{"formula": "TaSn2Se4Te2", "sg": "P3m1", "xc": "r2SCAN+rVV10", "theoretical density [g/cm^3]": 6.745, "⟨d_NN⟩ [Å]": 2.777, "a-axis length [Å]": 3.745, "lattice constant c [Å]": 20.06, "average Ta-site bond length (6 nearest neighbors) [Å]": 2.812}
{"formula": "Mn2Fe3Al3", "sg": "Pmmm", "xc": "r²SCAN", "theoretical density [g/cm^3]": 5.798, "⟨d_NN⟩ [Å]": 2.585, "a-axis length [Å]": 3.613, "b [Å]": 3.708, "lattice constant c [Å]": 7.662, "average Al-site bond length (12 nearest neighbors) [Å]": 2.637}
{"formula": "NiAg", "sg": "P4/mmm", "xc": "GGA-PBEsol", "theoretical density [g/cm^3]": 10.28, "⟨d_NN⟩ [Å]": 2.657, "a-axis length [Å]": 2.697, "lattice constant c [Å]": 3.699, "average Ni-site bond length (12 nearest neighbors) [Å]": 2.670}
{"formula": "Sn2InPd3", "sg": "P-6m2", "xc": "r²SCAN", "theoretical density [g/cm^3]": 9.061, "⟨d_NN⟩ [Å]": 2.777}
{"formula": "AlCu4", "sg": "P213", "case": "+3% biaxial strain in the (001) plane", "xc": "r²SCAN", "theoretical density [g/cm^3]": 7.478, "⟨d_NN⟩ [Å]": 2.446, "minimum distance from Al to its nearest neighbors [Å]": 2.373, "longest Al bond length in the first coordination shell [Å]": 2.734, "strain perpendicular to the (001) plane [%]": -3.625}
{"formula": "Li7Au3", "sg": "C2/m", "xc": "r²SCAN", "theoretical density [g/cm^3]": 6.974, "⟨d_NN⟩ [Å]": 2.662, "a-axis length [Å]": 14.25, "b [Å]": 4.151, "lattice constant c [Å]": 5.482, "lattice angle β of the conventional cell [°]": 110.1}
{"formula": "HgCu2Au", "sg": "I-4m2", "xc": "r²SCAN", "theoretical density [g/cm^3]": 14.16, "⟨d_NN⟩ [Å]": 2.725, "a-axis length [Å]": 3.853, "lattice constant c [Å]": 8.286, "average Hg-site bond length (12 nearest neighbors) [Å]": 2.794}
{"formula": "RhFeZr2", "sg": "Fm-3m", "xc": "r²SCAN", "theoretical density [g/cm^3]": 8.252, "⟨d_NN⟩ [Å]": 2.815, "a-axis length [Å]": 6.500, "d_min(Rh–any atom) [Å]": 2.815}